Calculated properties

Crystal & Space group & Method & K/G & Longitudinal wave speed c$_L$ [km/s] & Shear wave velocity [km/s] & Average elastic wave velocity v$_m$ [km/s] & θ$_D$ [K] & Minimum lattice contribution to the thermal conductivity [W/m-K] \\
\hline
Br$_4$K$_2$Zn & P2$_1$ & r2SCAN+rVV10 & 2.30 & 2.57 & 1.35 & 1.51 & 141 & 0.29 \\